* AuCu3-type Sn₃Y (space group Pm-3m), (110) slab, top layer half a plane of YSn, then 2 Sn: r2SCAN surface energy per unit area 0.50 J/m^2
* Pt3Si (space group Pnma), (100) surface, ending in 2 Pt over Si, 2 Pt and Si: r2SCAN surface energy per unit area 1.76 J/m^2
* PtAgAsS₂ (space group Cmc2₁), (100) slab, top layer PtAgAsS2, then PtAgAsS2: r2SCAN surface energy per unit area 0.83 J/m^2
* Sn₂Mo (space group P6₂22), (10-10) slab, top layer half a plane of Mo₂Sn₄, then Sn: r2SCAN surface energy per unit area 1.19 J/m^2
* LiRbF₂ (space group C2/c), (110) slab, top layer LiF, then RbF: r2SCAN surface energy per unit area 0.43 J/m^2
* Sn₄Mn₄La₃ (space group Immm), (011) slab, top layer La, then Mn, Sn, Sn and Mn: r2SCAN surface energy per unit area 0.90 J/m^2
* orthorhombic HfCaO₃ (space group Pnma), (001) slab, top layer 2 O, then O: r2SCAN surface energy per unit area 1.43 J/m^2
* Ca₂NBr (space group R-3m), (10-11) slab, top layer half a plane of Br, then Ca: r2SCAN surface energy per unit area 0.70 J/m^2
* Ga₂RhSc (space group Cmcm), (010) slab, top layer Sc, then 2 Ga: r2SCAN surface energy per unit area 1.27 J/m^2
* lecontite (NH₄NaSO₄·2H₂O), (001) slab, top layer H, then H and 2 O: r²SCAN+rVV10 surface energy per unit area 0.33 J/m^2
* MnAu (space group P4/mmm), (001) surface, ending in half a plane of Au over Mn: r2SCAN surface energy per unit area 1.49 J/m^2
* AlGaF₆ (space group R-3), (01-12) slab, top layer F, then 2 F: r2SCAN surface energy per unit area 0.95 J/m^2
* Ru₂CaAs₂ (space group I4/mmm), (001) slab, top layer half a plane of Ca, then As: r2SCAN surface energy per unit area 0.73 J/m^2
* Bi2B8O15 (space group P-1), (001) surface, ending in O over BiB2O3: r2SCAN surface energy per unit area 0.59 J/m^2
* RhLaSr₃O₆ (space group R-3c), (01-12) slab, top layer half a plane of SrLa, then O: r2SCAN (remark: The ionisation energy lies outside the usual range, so it may be wrong) surface energy per unit area 1.43 J/m^2
* MgZn2-type Ru₂Sm, (10-10) slab, top layer Sm₂Ru, then 2 Ru: r2SCAN surface energy per unit area 1.76 J/m^2
* B2 AgMg, (110) slab, top layer AgMg, then AgMg: r2SCAN surface energy per unit area 0.95 J/m^2
* Cu₂LiSi (space group Fm-3m), (111) slab, top layer half a plane of Li, then Cu: r2SCAN surface energy per unit area 1.08 J/m^2
* W₂YLiO₈ (space group P2/c), (100) slab, top layer O, then half a plane of Li and O: r2SCAN surface energy per unit area 0.47 J/m^2
* NiAs-type CoSe (space group P6₃/mmc), (10-10) slab, top layer Se, then 2 Co: r2SCAN surface energy per unit area 0.72 J/m^2
* Sn₂Nb (space group Fddd), (010) slab, top layer half a plane of Nb₂Sn₂, then Sn: r2SCAN surface energy per unit area 1.16 J/m^2
* Pt₇CaBa₂B₂ (space group R-3m), (10-11) slab, top layer half a plane of Ca, then Pt: r2SCAN surface energy per unit area 1.28 J/m^2
* Sc₄SrO₆ (space group Cmcm), (100) slab, top layer Sc4SrO6, then Sc4SrO6: r2SCAN surface energy per unit area 1.25 J/m^2
* AuEu₂Ge₃ (space group Fmmm), (001) slab, top layer half a plane of Eu, then 2 Ge: r2SCAN surface energy per unit area 1.02 J/m^2